Simulation summary

r²SCAN gives ScMnSi (Pnma) a net spin moment of 0.0 μ_B/atom.

r²SCAN gives SrCu3Ru4O12 (Im-3) a net spin moment of 0.2 μ_B/atom.

r2SCAN+rVV10 gives SrLaPt (Pmmn, no. 59) a net spin moment of 0.0 μ_B/atom.

r²SCAN gives Ti3Ir2In3 (P-62m, no. 189) a net spin moment of 0.0 μ_B/atom.

r2SCAN+rVV10 gives Na2Zn2Si2O7 (Ama2, no. 40) a net spin moment of 0.0 μ_B/atom.

HSE gives SrMg2O3 (Immm, no. 71) a net spin moment of 0.0 μ_B/atom.

r²SCAN predicts that Na6Sr18FeRu5O36 (P-3, no. 147) (remark: the magnetic order is undecided) has a net spin moment of 0.0 μ_B/atom.

r²SCAN gives Pd3Cu2 (P4/mmm) (remark: the magnetic order is undecided) a net spin moment of 0.0 μ_B/atom.

r²SCAN predicts that Mn12Ge5 (C2/m, no. 12) has a net spin moment of 0.0 μ_B/atom.

r²SCAN predicts that RhZr7Ge8O32 (I-4, no. 82) (remark: the magnetic order is undecided) has a net spin moment of 0.1 μ_B/atom.

r²SCAN gives Hg15Cd16NiO16Se16 (P1, no. 1) (remark: the magnetic order is undecided) a net spin moment of 0.0 μ_B/atom.

r2SCAN+rVV10 gives SOF2 (P21/c, no. 14) a net spin moment of 0.0 μ_B/atom.

r2SCAN+rVV10 gives MgIn2Te4 (I-4, no. 82) a net spin moment of 0.0 μ_B/atom.

r2SCAN+rVV10 predicts that UFeB4 (Pbam, no. 55) has a net spin moment of 0.5 μ_B/atom.

r²SCAN gives TlVO3 (Pbcm, no. 57) a net spin moment of 0.0 μ_B/atom.

r²SCAN predicts that La2Ni4CuGe3 (P4mm, no. 99) (remark: the magnetic order is undecided) has a net spin moment of 0.1 μ_B/atom.

GGA-PBEsol predicts that Ca3Pt2Ge3 (Cmcm) has a net spin moment of 0.0 μ_B/atom.

r2SCAN+rVV10 gives La5PSe4 (I4/mmm, no. 139) a net spin moment of 0.0 μ_B/atom.

r2SCAN+D4 gives AsO2 (Pnma, no. 62) a net spin moment of 0.0 μ_B/atom.

r²SCAN predicts that Co3Sn5Ge (C2/m, no. 12) has a net spin moment of 0.2 μ_B/atom.

r2SCAN+rVV10 gives Hg3S2F2 (I213, no. 199) a net spin moment of 0.0 μ_B/atom.

r2SCAN+rVV10 gives CdZnS2 (P-4m2, no. 115) a net spin moment of 0.0 μ_B/atom.

r²SCAN predicts that zinc blende GeC (F-43m, no. 216) has a net spin moment of 0.0 μ_B/atom.

r2SCAN+rVV10 predicts that Y2GaSe (P63/mmc) has a net spin moment of 0.0 μ_B/atom.